A Zr-for-Hf substitution in HfPdCuGa in F-43m (1 in every 8 substituted) was studied in HISS, where its DOS within ~0.4 eV of EF equals 0.252 states/eV per atom. Within TM, a 2D sheet of LiScI4 in C2/m (2L) is found to have a valence band maximum below the vacuum level of 6.2 eV. Within DFT-PBEsol, the (100) surface of NbAs2 in C2/m (12.2 Å film) is found to have a surface formation energy of 1.7 J m⁻². Within DFT (LDA), CoAu2Zn5 in I4/mmm is found to have a DOS within ~0.2 eV of EF of 0.372 states/eV per atom.